transition-state theory on optB88-vdW//r2SCAN+rVV10 predicts that the reaction O-H* + Ru(EtCp)2 → O-Ru(EtCp)* + EtCpH (Ru(EtCp)2 = bis(ethylcyclopentadienyl)ruthenium) at a full inhibitor layer of acetic acid (bound by AcOH + OH* → C2H3O2* + H2O; 5.4 per nm²) on a-Al2O3 with a surface OH coverage of 7.2 per nm² (at a gas pressure of 10 Pa, in a 1.11 nm² simulation cell) (remark: not checked against measurements; crowded by its periodic images; from a constrained structure, not a true saddle; one patch of a glass that a learned potential made; the final products' energy is unknown; the reference layer relaxed to a lower form; the slab has a lower form; with estimated vibrations) has a log10 of the net rate per site in s⁻¹, ignoring competing reactions (150 °C) of -62.4, a log10 of the net rate per site in s⁻¹, ignoring competing reactions (250 °C) of -50.9 and a log10 of the net rate per site in s⁻¹, ignoring competing reactions (350 °C) of -43.2. optB88-vdW//rev-vdW-DF2 predicts that the elementary step Ta(CH3C(CH2)(CH3)N)_ad → Ta_ad + CH3C(CH2)(CH3)N_ad on silicon-terminated TaSi2(10-12) (remark: the same calculation in rev-vdW-DF2 missed its lab check; the saddle has no imaginary mode on a rigid slab; the surface itself rearranges) has an activation barrier from the adsorbed reactant of 1.49 eV. harmonic transition-state theory on optB88-vdW//rev-vdW-DF2 predicts that the surface reaction Al(CH2CHCH2)(CH3)2_ads → Al(CH2CHCH2)(CH3)_ads + CH3_ads at the Al/Co-terminated (110) surface of CoAl (remark: the same calculation in rev-vdW-DF2 missed its lab check on barriers; a bond is so stretched that an adsorbate may be little more than its pieces; the path may not begin at the reactant's pose) has a log10 of the forward rate constant in s⁻¹ (200 °C) of 7.4, a log10 of the forward rate constant in s⁻¹ (300 °C) of 8.2 and a log10 of the forward rate constant in s⁻¹ (400 °C) of 8.7. r2SCAN gives an O atom (bonded to 3 Ga; 3.62 Å from the defect) at interstitial H (charge -1; as a hydroxyl; nearest metals Ga at 2.4 Å, Ga at 2.5 Å, Ga at 2.5 Å, Ga at 2.6 Å and Ga at 2.9 Å) in amorphous Ga2O3 (remark: such values missed their lab check; a learned potential made the glass; metals trap two of the electrons, and in HSE06 such forms are almost never as stable as charge +1) a quadrupole coupling C_Q of ¹⁷O of 5.97 MHz and a field-gradient asymmetry η of 0.22. PBEsol at r2SCAN's lattice gives the nitrogen-hydrogen pair (N_O–H_i) in hafnon (hafnium silicate) (charge 0, C1 symmetry, local vibrational mode: the 2nd highest of 3, a bend or wag of H across its bond to N) (remark: may lie within the host's longitudinal optical band) a harmonic wavenumber of 1108 cm-1. PBEsol ΔSCF on r2SCAN+rVV10 geometries gives an I atom (bonded to 2 Ni of the surface; one of 2 alike) of intact adsorbed SiH2I2 on bare NiAl(110) (coverage 1.08 per nm²) (remark: not checked against measurements; partly dissociated, with a bond stretched by over 18%) a core-level I 3d5/2 binding-energy shift (relative to I bonded to Si in gaseous SiH2I2, after adding the adsorbate-free surface's work function) of -1.78 eV. B2GP-PLYP-D3(BJ)//ωB97X-D3(BJ) predicts that the gas-phase dissociative ionization e⁻ + GeH2(NMe3) → GeH(NMe3) + H⁺ + 2 e⁻ (remark: not checked against measurements) has a thermochemical threshold energy at 0 K of 16.52 eV. r2SCAN gives an O atom (bonded to 2 Ga and 1 Zn; 4.00 Å from the defect) at interstitial H (charge +1; as a hydroxyl; nearest metals Zn at 2.2 Å, Ga at 2.5 Å, Ga at 2.8 Å, Zn at 2.8 Å and In at 3.0 Å) in amorphous 3:1:2 indium-gallium-zinc oxide (remark: not checked against measurements; a learned potential made the glass; without the cell's charged background, about 0.2 eV higher per unit of positive charge; with the core hole its sign may differ) an initial-state O 1s binding-energy shift (relative to its element's mean in the defect-free film) of -0.19 eV and an initial-state O 1s binding-energy shift (relative to the same atom without the defect) of 0.05 eV. PBEsol + Boltzmann transport with a constant mean free path predicts that MgAg2Cd (Fm-3m) (r2SCAN structure) (remark: the same calculation in r2SCAN missed its lab check) has an ordinary weak-field Hall coefficient at 295 K (negative if electron-like) of 0.581 ×10⁻¹⁰ m³/C. PBEsol gives fluorine at the arsenic position in zinc blende indium arsenide (q = +2, with off-site relaxation of the fluorine atom) (remark: the host's gap nearly or wholly closes in this functional; rough, as a distortion around the defect is nearly unstable) an on-site force constant of F (softest direction) of 1.0 eV/Å², an on-site force constant of F (intermediate direction) of 2.4 eV/Å² and an on-site force constant of F (stiffest direction) of 6.1 eV/Å². transition-state theory on r2SCAN-D4//PBE0-D3(BJ) predicts that the gas-phase reaction Al(OEt)3 + NH3 → Al(NH2)(OEt)2 + EtOH (remark: not checked against measurements; the saddle lies below the separated products; the reactants first form a complex; the barrier from the reactants' complex may be much higher) has a log10 of the rate per molecule in s⁻¹ under 100 Pa of the co-reactant (200 °C) of 3.8, a log10 of the rate per molecule in s⁻¹ under 100 Pa of the co-reactant (300 °C) of 4.7 and a log10 of the rate per molecule in s⁻¹ under 100 Pa of the co-reactant (400 °C) of 5.3. PBEsol ΔSCF on r2SCAN+rVV10 geometries gives a C atom (bonded to 3 H and C) of intact adsorbed EtSH on bare NiSi(010), in the setting Pnma, whose b is the shortest axis (coverage 0.89 per nm²) (remark: not checked against measurements; the thin slab distorts; the surface is metastable, as it has a lower form; at best metastable, as a reacted form is lower; the hole is probably overscreened in this small cell) a core-level C 1s binding-energy shift (relative to C bonded to 3 H and C in gaseous EtSH, after adding the adsorbate-free surface's work function) of -1.09 eV. r2SCAN+rVV10 predicts that a surface C atom (bonded to H and 3 C; level with the surface's top heavy atom; one of 16 alike) of diamond(100)-(2×1), with one H on each dimer atom has a bond length C-H of 1.09 Å, a shortest bond length C-C of 1.54 Å and a longest bond length C-C of 1.62 Å. r2SCAN+rVV10 predicts that a slab model of the monoclinic ZrO2 (111) surface (P21/c, free-standing, 5 cation layers) (adsorbate: O as peroxide, atoms added per face per cell: 4, cell area: 49 Å²) (remark: not checked against measurements) has a mean bond length of peroxide O bound to 2 cations (at the surface) of 2.20 Å, a mean Bader charge of peroxide O bound to 2 cations (at the surface) of -0.66 e, a mean bond length of peroxide O bound to 3 cations (at the surface) of 2.22 Å and a mean Bader charge of peroxide O bound to 3 cations (at the surface) of -0.79 e. r2SCAN+rVV10 predicts that the reaction SiHCl* → Si* + HCl(g) (elimination from an adsorbed fragment; the group's Cl leaves with one of its own H atoms) bridging neighbouring atoms of two dimers in one row (Si and Si) on otherwise H-terminated Si(001)-(2×1) (lateral cell area of 2.36 nm²) (remark: the reference surface relaxed to a lower form) has a Cl-H distance at the transition state (a bond that the reaction forms) of 1.66 Å, a Si-Cl distance at the transition state (a bond that the reaction breaks) of 2.80 Å, a Si-H distance at the transition state (a bond that the reaction breaks) of 1.62 Å and a lower bound on the transition state's imaginary frequency of 811 cm-1. r2SCAN predicts that an O atom (bonded to 1 Ga and 3 Zn; to 1 Ga and 2 Zn without the defect; 3.81 Å from the defect) at an O vacancy (charge 0; the missing O was bonded to 1 In, 1 Ga and 2 Zn; nearest metals Ga at 1.7 Å, Zn at 1.8 Å, Zn at 2.3 Å, In at 2.4 Å and Zn at 3.2 Å) in InGaZnO4 in the amorphous phase (remark: not checked against measurements; a learned potential made the glass; with the core hole its sign may differ) has an initial-state O 1s binding-energy shift (relative to its element's mean in the defect-free film) of 0.12 eV and an initial-state O 1s binding-energy shift (relative to the same atom without the defect) of 0.40 eV. harmonic transition-state theory on RPBE//rev-vdW-DF2 predicts that the elementary step HCOOH* → CHOH* + O* over Mo(110) in the presence of 1.7 adsorbed PhEt molecules per nm² (1.75 nm² cell, PhEt: ethylbenzene) (remark: the search may have missed a lower arrangement of the layer) has a log10 of the forward rate constant in s⁻¹ (200 °C) of 8.7, a log10 of the forward rate constant in s⁻¹ (300 °C) of 9.5, a log10 of the forward rate constant in s⁻¹ (400 °C) of 10.1 and a log10 of the backward rate constant in s⁻¹ (300 °C, per site at unit coverages) of -2.1. optB88-vdW//rev-vdW-DF2 gives CH3C(CH3)NH* dissociation to CH3C(CH3)N* + H* over the hexagonal MoSi2(10-11) surface with Si termination (remark: not checked against measurements) a reaction energy (each species adsorbed separately) of -0.19 eV. ωB97M(2)//PBE0-D3(BJ) gives the gas-phase reaction VEtCl3 → VCl3 + Et a bond dissociation enthalpy at 298 K of 185.1 kJ/mol. rev-vdW-DF2 gives CH3NH/RuAl(100) (Al-terminated) a shortest bond from adsorbate N to surface Al of 2.05 Å, a C-H bond length within the adsorbate of 1.10 Å, a C-N bond length within the adsorbate of 1.48 Å and a N-H bond length within the adsorbate of 1.03 Å. RPBE//r2SCAN+rVV10 gives the removal of one surface atom as MgCl2(g) on initially bare MgO(100) surface at HCl coverage of 8.5 nm⁻² (A = 1.41 nm² per surface cell) (remark: not checked against measurements; a rebuilt layer, which a real surface needn't reach; an upper bound) a removal energy (at the easiest site found, with any ligands taken from the surface) of 3.06 eV. HSE06 on r2SCAN geometries gives an O atom (neighbours Ga at 1.82 Å (which has 4 O), Ga at 1.85 Å (4 O), Zn at 1.90 Å (3 O); 2.76 Å from the defect) at an O vacancy holding two H (charge +1; as H2; the missing O was bonded to 1 In and 2 Ga; nearest metals Ga at 2.1 Å, In at 2.5 Å, Ga at 2.6 Å, Ga at 2.9 Å and Ga at 3.4 Å) in amorphous In-Ga-Zn oxide (In:Ga:Zn = 1:4:1) (remark: not checked against measurements; a learned potential made the glass; this form is never the stable one in HSE06) an isotropic ¹⁷O hyperfine coupling of -27.4 MHz, a principal ¹⁷O hyperfine value (smallest in size) of -18.5 MHz, a principal ¹⁷O hyperfine value (middle in size) of -18.8 MHz and a principal ¹⁷O hyperfine value (largest in size) of -45.0 MHz. HSE06 predicts that P on Si's site in Si2N2O (Cmc21) (charge -2, spin 1/2, about C1 symmetry, nucleus: Si with 1 O at 1.62 Å and 3 N at 1.72 to 1.74 Å, 2.74 Å from the atom with the most spin) (remark: this charge is never the stable one) has a net spin on the atom (in its Voronoi cell) of 0.006 electrons, a net s spin on the atom (in its PAW sphere) of 0.001 electrons, a net p spin on the atom (in its PAW sphere) of 0.001 electrons and a net d spin on the atom (in its PAW sphere) of 0.001 electrons. r2SCAN predicts that the magnesium-vacancy pair (Mg_Hf–Vac_O) in ordered Hf0.5Zr0.5O2 (Pc, #7) (polar orthorhombic, layer-by-layer Hf/Zr ordering on (001), defect charge -2, O site (nearest neighbors: 2 Hf at 2.13–2.25 Å, 2 Zr at 2.13–2.26 Å)) (remark: such values missed their lab check, which had only other elements) has an initial-state Zr 3d binding-energy shift from the perfect crystal (one atom 2.7 Å from the defect's centre) of -0.84 eV and an initial-state Zr 3d binding-energy shift from the perfect crystal (one atom 2.9 Å from the defect's centre) of -0.67 eV.